Calculated properties

| formula | space group | expt. | method | formation enthalpy [eV atom⁻¹] |
|---|---|---|---|---|
| orthorhombic Tm2ZnS4 | No. 62 | - | BLYP | -1.8 |
| sulvanite copper niobium sulfide | No. 215 | - | RPBE | -0.6 |
| pyrite-type manganese disulfide | - | formation enthalpy = -223.8 kJ/mol (hauserite, 298.15 K) | revPBE | -0.3 |
| rhombohedral LiCa3OsO6 | No. 167 | - | PBEsol | -2.4 |
| tetragonal NaInTe2 | No. 140 | - | RPBE | -0.6 |
| hexagonal Sc5Sn3 | No. 193 | - | HSE06, corrected for spin-orbit coupling | -0.8 |
| tetragonal CsAuBr3 perovskite | - | - | vdW-DF2 | -1.0 |
| tetragonal V5Ge3 | No. 140 | formation enthalpy = -331.8 kJ/mol, or -0.4299 eV/atom (tetragonal, 298 K) | revPBE+D3 | -0.5 |